Simulation summary

crystal, system, functional, remark, transition level above valence band of amorphous In2O3 (+2/0) [eV]
oxygen vacancy (V_O) with adjacent aluminum-for-hafnium substitution (2 Al for 2 Hf) near the interface of amorphous In2O3 with amorphous HfO2, 2.0 Å into the amorphous HfO2 from interface 1, HSE06 hybrid DFT, one site in one model; the defect moves or rebonds away from this site; a nearby site is lower; a lower state of another sort isn't counted; includes a wider rearrangement of the stack; involves a charge at which the stack's own anions bond to each other; this method missed its lab check, 1.61